Calculated properties

## SiSnTe3 [P-1], Sb_Te defect (site 2 of 3), 1 in every 18 substituted
PET-MAD-S 1.6 (machine-learned potential) results
energy of substitution: 1.3 eV

## Cs2TiF4Cl2 [C2/m]
GGA-PBEsol results
remark: doubtful
hole conductivity effective mass (directional harmonic mean): 3.841 m_e

## C7Hf5Ti2 [P-1], P_C defect (site 2 of 4), 1 in every 14 substituted
HSE06 results
energy of substitution: 0.7 eV

## AgBaFS [P4/nmm], (100) surface plane, 4.2 Å thick
BEEF-vdW results
remark: doubtful: it includes the strain energy of another functional's geometry
surface energy σ: 0.6 J m-2